W(110)/amorphous HfO2/W(110) with an excess of 6.2 O atoms nm⁻², Hf atom (bonded to 6 O at 2.01 to 2.16 Å; 3.4 Å into the amorphous HfO2 from the electrode's outer plane) in a stack
functional: r²SCAN ΔSCF
remark: atoms' shifts narrowly missed their lab check; one small model of the interface; the stack has a lower, rebuilt form; a final state screened by an electron from the metal, up to 1 eV under the poorly screened one; the oxide's binding energies are probably too high
Hf 4f core-level shift relative to the free HfF4 molecule (solid BE from EF, molecular BE from E_vac): -8.32 eV

unsupported (101) thin film of I41/amd anatase TiO2 with a thickness of 4 metal-atom layers, no adsorbates
functional: r²SCAN+rVV10
remark: this method missed its lab check
percent change in the distance between cation planes 1 and 2 with respect to the bulk (counting inward from each surface and averaging the two): 0.0 %
percent change in the distance between cation planes 2 and 3 with respect to the bulk (counting inward from each surface and averaging the two): -0.6 %

OH-terminated a-MoO3 (4.1 OH/nm²) as a model for molybdenum native oxide, reaction O-H* + hexyne → O-(hexyne·H)* (hexyne = 3-hexyne), lateral cell area: 1.46 nm²
functional: r²SCAN+rVV10
remark: this method missed its lab check on barriers; one patch of a glass that a learned potential made
activation energy Ea referenced to the adsorbed state: 0.76 eV
transition-state level, with the zero of energy at the separated reactants: 0.16 eV

pristine amorphous HfO2, reaction [C4H9S]* + MoO2Cl2 → Cl* + [C4H9S]MoO2Cl at a full inhibitor layer of butanethiol (bound by BuSH → C4H9S* + H*; 0.8 per nm²), lateral cell area: 1.19 nm²
functional: r²SCAN+rVV10
remark: not checked against measurements; one patch of a glass that a learned potential made
ΔE, separated reactants → separated products: -0.28 eV